An ordered monolayer of the amine C8H19N (R-NH2 → RNH2*, R = octyl) on bare tetragonal W2N(001), of the β-Mo2N type (5.46 molecules per nm², 1 per cell) was studied in BEEF-vdW on rev-vdW-DF2 geometries (remark: this kind of calculation missed its lab check; such changes were mostly too negative; its size may be too small, as electrons can leak through the layer), where its WF shift vs. uncoated substrate equals -2.31 eV.

Within r2SCAN+rVV10 on rev-vdW-DF2 geometries, an ordered monolayer of the carboxylic acid C12H24O2 (R-COOH → RCOO* + H*, R = undecyl, H* on a surface anion) on Al2O3(0001) (α phase, clean surface) (2.56 molecules/nm², 1 per cell) (remark: this kind of calculation missed its lab check; such changes were mostly too negative) is found to have a coating-induced vacuum level shift without band bending of -0.89 eV.

Within BEEF-vdW on rev-vdW-DF2 geometries, an ordered monolayer of the sulfonic acid C6H6O3S (R-SO3H → RSO3* + H*, R = phenyl, H* on a surface anion) on bare (10-10)-oriented GaN surface (3.04 molecules/nm², 1 per cell) (remark: this kind of calculation missed its lab check; such changes were mostly too negative) is found to have a coating-induced vacuum level shift without band bending of -1.12 eV.

Within BEEF-vdW on rev-vdW-DF2 geometries, an ordered monolayer of the amine C4H11N (R-NH2 → RNH2*, R = butyl) on bare Ag(111) (3.97 molecules per nm², 2 per cell) (remark: this kind of calculation missed its lab check; such changes were mostly too negative; not every molecule is bonded to the surface) is found to have a WF shift vs. uncoated substrate of -1.47 eV.

Within BEEF-vdW on rev-vdW-DF2 geometries, an ordered monolayer of the sulfonic acid C18H38O3S (R-SO3H → RSO3* + H*, R = octadecyl, H* on a surface anion) on bare tetragonal SrTiO3(001), TiO2-ended (2.2 molecules/nm², 2 per cell) (remark: this kind of calculation missed its lab check; such changes were mostly too negative) is found to have a coating-induced vacuum level shift without band bending of -0.06 eV.

An ordered monolayer of the phosphonic acid C12H24F3O3P (R-PO(OH)2 → RPO3H* + ½ H2, R = 12,12,12-trifluorododecyl) on bare Ni(111) (3.85 molecules per nm², 1 per cell) was studied in optB88-vdW on rev-vdW-DF2 geometries (remark: this kind of calculation missed its lab check; such changes were mostly too negative; noisy by about 0.05 eV), where its WF shift vs. uncoated substrate equals 0.32 eV.

An ordered monolayer of the carboxylic acid C12H25NO2 (R-COOH → RCOO* + ½ H2, R = 11-aminoundecyl) on clean Co(0001) (5.44 molecules/nm², 2 per cell) was studied in r2SCAN+rVV10 on rev-vdW-DF2 geometries (remark: this kind of calculation missed its lab check; such changes were mostly too negative), where its WF shift vs. uncoated substrate equals -2.39 eV.

Within optB88-vdW on rev-vdW-DF2 geometries, an ordered monolayer of the alcohol C8H18O (R-OH → RO* + ½ H2, R = octyl) on clean Ta(110) (5.21 molecules/nm², 2 per cell) (remark: this kind of calculation missed its lab check; such changes were mostly too negative; noisy by about 0.05 eV) is found to have a WF shift vs. uncoated substrate of -2.60 eV.

An ordered monolayer of the alcohol C18H38O (R-OH → RO* + H*, R = octadecyl, H* on a surface anion) on bare monoclinic ZrO2(001) (3.73 molecules per nm², 1 per cell) was studied in r2SCAN+rVV10 on rev-vdW-DF2 geometries (remark: this kind of calculation missed its lab check; such changes were mostly too negative; the surface may rebuild to a lower form), where its coating-induced vacuum level shift without band bending equals -1.30 eV.

An ordered monolayer of the thiol C6H6S (R-SH → RS* + H*, R = phenyl, H* on a surface anion) on bare (110)-oriented RuO2 surface (2.55 molecules/nm², 1 per cell) was studied in r2SCAN+rVV10 on rev-vdW-DF2 geometries (remark: this kind of calculation missed its lab check; r2SCAN+rVV10's magnetism here may be an artefact; such changes were mostly too negative; without spin, though the layer may be magnetic), where its WF shift vs. uncoated substrate equals -1.14 eV.

Within r2SCAN+rVV10 on rev-vdW-DF2 geometries, an ordered monolayer of the alcohol C8H18O (R-OH → RO* + ½ H2, R = octyl) on clean Mo(110) (3.58 molecules/nm², 1 per cell) (remark: this kind of calculation missed its lab check; such changes were mostly too negative) is found to have a WF shift vs. uncoated substrate of -1.73 eV.

Within BEEF-vdW on rev-vdW-DF2 geometries, an ordered monolayer of the thiol C8H18S (R-SH → RS* + ½ H2, R = octyl) on bare θ-TaN(0001), ending in Ta (4.48 molecules per nm², 1 per cell) (remark: this kind of calculation missed its lab check; such changes were mostly too negative) is found to have a WF shift vs. uncoated substrate of -1.88 eV.

Within optB88-vdW on rev-vdW-DF2 geometries, an ordered monolayer of the carboxylic acid C13H10O2 (R-COOH → RCOO* + H*, R = biphenyl-4-yl, H* on a surface anion) on adsorbate-free rutile-type TiO2(110) (2.61 molecules/nm², 1 per cell) (remark: this kind of calculation missed its lab check; sensitive to the slab's thickness; such changes were mostly too negative) is found to have a coating-induced vacuum level shift without band bending of -1.46 eV.

An ordered monolayer of the carboxylic acid C7HF5O2 (R-COOH → RCOO* + ½ H2, R = pentafluorophenyl) on bare (110)-oriented RuAl surface (3.19 molecules/nm², 2 per cell) was studied in rev-vdW-DF2 (remark: this kind of calculation missed its lab check; r2SCAN+rVV10's magnetism here may be an artefact; such changes were mostly too negative), where its WF shift vs. uncoated substrate equals 0.24 eV.

An ordered monolayer of the phosphonic acid C6H2F5O3P (R-PO(OH)2 → RPO3H* + ½ H2, R = pentafluorophenyl) on bare Ir(111) (3.14 molecules per nm², 2 per cell) was studied in r2SCAN+rVV10 on rev-vdW-DF2 geometries (remark: this kind of calculation missed its lab check; such changes were mostly too negative), where its WF shift vs. uncoated substrate equals -0.93 eV.

Within optB88-vdW on rev-vdW-DF2 geometries, an ordered monolayer of the carboxylic acid C7H6O2 (R-COOH → RCOO* + ½ H2, R = phenyl) on clean Ti(0001) (3.85 molecules/nm², 2 per cell) (remark: this kind of calculation missed its lab check; r2SCAN+rVV10's magnetism here may be an artefact; such changes were mostly too negative; noisy by about 0.05 eV; a carboxylate has bent over, and binds through its carbon too; without spin, though the layer may be magnetic) is found to have a WF shift vs. uncoated substrate of -1.33 eV.